## AuCu3In2 intermetallic [P-6m2, no. 187]
r²SCAN results
remark: doubtful: it includes the strain energy of another functional's geometry
formation enthalpy: 0.0 eV/atom

## PtPdSi2 (platinum palladium silicide) [P21/m, no. 11]
GGA-PBE results
formation enthalpy: -0.6 eV/atom

## PbCdSe2 [P3m1]
TPSS results
remark: doubtful: it includes the strain energy of another functional's geometry
formation enthalpy: -0.5 eV/atom

## Sc2PbZrO6 (scandium lead zirconium oxide) [R32, no. 155]
GGA-PBEsol results
formation enthalpy: -2.9 eV/atom

## VSi3 (vanadium silicide) [Pm-3n, no. 223]
GGA-PBEsol results
formation enthalpy: -0.1 eV/atom

## LaAl2NbO7 [Cmcm]
GGA-PBE results
formation enthalpy: -2.9 eV/atom

## titanium disilicide [Fm-3m, no. 225]
PET-OMat-S (machine-learned potential) results
formation enthalpy: 0.1 eV/atom
experimental value: TiSi2 (Fddd): formation enthalpy = -42.9 kcal/mol (298 K)

## Cu2ScN2I [I-4m2, no. 119]
GGA-PBE results
formation enthalpy: -0.3 eV/atom

## VTaSi2 [Cmmm]
PET-MAD-S 1.6 (machine-learned potential) results
formation enthalpy: -0.2 eV/atom

## Hg4ICl7 [Pm, no. 6]
DFT-LDA results
formation enthalpy: -0.7 eV/atom

## Y3NiC4 [Immm]
GGA-PBE results
formation enthalpy: -0.2 eV/atom

## K3Fe2O4 [Fdd2]
PBE+U results
formation enthalpy: -1.6 eV/atom

## MnVBi2Br2 (manganese vanadium bismuth bromide) [Pm, no. 6]
DFT-LDA results
remark: not the ground state
formation enthalpy: -0.2 eV/atom

## hexagonal sodium bismuthide [P63/mmc, no. 194]
PET-MAD-S 1.6 (machine-learned potential) results
formation enthalpy: -0.4 eV/atom
experimental value: formation enthalpy = -191 kJ/mol

## PbCaHf2O6 (lead calcium hafnium oxide) [P4/mmm, no. 123]
MACE-MPA-0+D3(BJ) (machine-learned potential) results
formation enthalpy: -3.1 eV/atom

## Sb4NI [P3m1, no. 156]
rev-vdW-DF2 results
formation enthalpy: 0.2 eV/atom

## Sr2TiZrO6 (strontium titanium zirconium oxide) [P4/mmm, no. 123]
SevenNet-l3i5 (machine-learned potential) results
formation enthalpy: -3.1 eV/atom

## lead metagermanate [R32, no. 155]
MACE-MPA-0+D3(BJ) (machine-learned potential) results
formation enthalpy: -1.4 eV/atom

## AgBiO2 (silver bismuth oxide) [P4mm, no. 99]
r²SCAN results
formation enthalpy: -0.6 eV/atom

## Sn4STe7 [P3m1, no. 156]
DFT-LDA results
remark: doubtful: it includes the strain energy of another functional's geometry
formation enthalpy: -0.1 eV/atom

## WTeMoO9 [P-3m1], P-3m1 order with 100% unlike pairs
r²SCAN results
remark: doubtful: it includes the strain energy of another functional's geometry
formation enthalpy: -1.7 eV/atom

## AlB5N5P [Cm, no. 8]
PBE+D3(BJ) results
formation enthalpy: -0.9 eV/atom

## SnSi7C8 [P3m1, no. 156]
r²SCAN results
formation enthalpy: -0.1 eV/atom

## Nd3Fe6Bi2Sb3 [Pmmn]
GGA-PBE results
formation enthalpy: -0.2 eV/atom